- KSbSeS [P-1]: r²SCAN+rVV10 electron density-of-states effective mass 1.4 m_0, effective density of states for electrons at room temperature 4.1e+19 cm⁻³, energy distance from the lowest conduction band to the next 0.13 eV, m$_h$* 1.0 m_0, hole DOS mass m$_{dh}$ 1.1 m_0, 300 K effective density of valence-band states N$_V$ 2.9e+19 cm⁻³
- In4IBrCl2 [P2/m]: r²SCAN+rVV10 electron density-of-states effective mass 0.23 m_0, effective density of states for electrons at room temperature 2.8e+18 cm⁻³, energy distance from the lowest conduction band to the next 0.24 eV, m$_h$* 0.32 m_0, hole DOS mass m$_{dh}$ 0.34 m_0, 300 K effective density of valence-band states N$_V$ 5e+18 cm⁻³
- lanthanum actinium neptunium nitride (LaAcNpN$_4$) [I4mm]: r2SCAN electron density-of-states effective mass 1.2 m_0, effective density of states for electrons at room temperature 3.4e+19 cm⁻³, energy of the next same-spin conduction band above the lowest conduction band 0.04 eV, m$_h$* 1.6 m_0, hole DOS mass m$_{dh}$ 2.0 m_0, 300 K effective density of valence-band states N$_V$ 6.9e+19 cm⁻³
- sodium indium hafnium sulfide (Na$_3$In$_3$HfS$_8$) [R-3m]: r2SCAN electron density-of-states effective mass 1.1 m_0, effective density of states for electrons at room temperature 2.7e+19 cm⁻³, energy distance from the lowest conduction band to the next 0.00 eV, m$_h$* 1.1 m_0, hole DOS mass m$_{dh}$ 6.9 m_0, 300 K effective density of valence-band states N$_V$ 4.6e+20 cm⁻³
- O8P2SrTi [C2/c]: r2SCAN electron density-of-states effective mass 8.6 m_0, effective density of states for electrons at room temperature 6.3e+20 cm⁻³, energy distance from the lowest conduction band to the next 0.00 eV, m$_h$* 4.1 m_0, hole DOS mass m$_{dh}$ 7.7 m_0, 300 K effective density of valence-band states N$_V$ 5.3e+20 cm⁻³
- C2LaO6Rb [C2/c]: r2SCAN electron density-of-states effective mass 2.9 m_0, effective density of states for electrons at room temperature 1.3e+20 cm⁻³, energy distance from the lowest conduction band to the next 0.13 eV, m$_h$* 6.4 m_0, hole DOS mass m$_{dh}$ 6.8 m_0, 300 K effective density of valence-band states N$_V$ 4.5e+20 cm⁻³
- sodium silver plutonium bromide (NaAgPuBr$_6$) [P-31c]: r²SCAN+rVV10 electron density-of-states effective mass 6.3 m_0, effective density of states for electrons at room temperature 4e+20 cm⁻³, energy of the next same-spin conduction band above the lowest conduction band 0.00 eV, ΔE from CBM to opposite-spin CBM 1.30 eV, m$_h$* 3.2 m_0, hole DOS mass m$_{dh}$ 3.8 m_0
- indium disilicate [C2/m]: r2SCAN electron density-of-states effective mass 0.38 m_0, effective density of states for electrons at room temperature 5.9e+18 cm⁻³, energy distance from the lowest conduction band to the next 3.39 eV, m$_h$* 5.7 m_0, hole DOS mass m$_{dh}$ 14 m_0, 300 K effective density of valence-band states N$_V$ 1.3e+21 cm⁻³
- MnBiSe$_2$Br [Pnma]: r²SCAN+rVV10 electron density-of-states effective mass 0.55 m_0, effective density of states for electrons at room temperature 1e+19 cm⁻³, energy of the next same-spin conduction band above the lowest conduction band 0.00 eV, m$_h$* 1.7 m_0, hole DOS mass m$_{dh}$ 2.6 m_0, 300 K effective density of valence-band states N$_V$ 1.1e+20 cm⁻³
- ordered Ba$_{0.2}$Sr$_{0.8}$O [C2/m]: r2SCAN electron density-of-states effective mass 0.77 m_0, effective density of states for electrons at room temperature 1.7e+19 cm⁻³, energy distance from the lowest conduction band to the next 1.61 eV, m$_h$* 2.5 m_0, hole DOS mass m$_{dh}$ 6.3 m_0, 300 K effective density of valence-band states N$_V$ 4e+20 cm⁻³
- Ni$_5$O$_{12}$As$_2$ [C2]: r²SCAN+U electron density-of-states effective mass 3.2 m_0, effective density of states for electrons at room temperature 1.4e+20 cm⁻³, energy of the next same-spin conduction band above the lowest conduction band 0.25 eV, ΔE from CBM to opposite-spin CBM 0.58 eV, m$_h$* 8.4 m_0, hole DOS mass m$_{dh}$ 6.1 m_0
- Na3Pb2NbS6 [C2/m]: r2SCAN electron density-of-states effective mass 6.0 m_0, effective density of states for electrons at room temperature 3.7e+20 cm⁻³, energy distance from the lowest conduction band to the next 0.02 eV, m$_h$* 0.31 m_0, hole DOS mass m$_{dh}$ 0.79 m_0, 300 K effective density of valence-band states N$_V$ 1.8e+19 cm⁻³